First-principles data

fluorinated wurtzite ZnO(10-10), with 11.9 F per nm², Xe atom (in FXe; bonded to F, and to O of the surface) of reacted XeF2 (split into FXe (on O) and F (on Zn)), coverage 0.75 per nm² | HSE06 ΔSCF on r2SCAN+rVV10 geometries (remark: its lab check passed, but had no case like this; the surface is metastable, as it has a lower form; other products may be lower; less sure, as electrons probably drifted into a level that the hole pulls down) | Xe 3d5/2 BE (vs. E_vac of the adsorbate-free surface, one-point calibration to experiment) 678.57 eV
TiN(111) with NH adsorbed at 100% of the lattice positions that the next N atoms would occupy, Xe atom (no bond to the surface) of reacted XeF2 (split into Xe (with no bond to the surface) and 2 × F (on Ti)), coverage 1.08 × 10¹⁴ cm⁻² | r2SCAN ΔSCF on r2SCAN+rVV10 geometries (remark: its lab check passed, but had no case like this; an idealized termination; other products may be lower; the hole is probably overscreened in this small cell) | binding energy of the Xe 3d5/2 photoemission line (zero at the Fermi level, calibrated using one measured line) 671.83 eV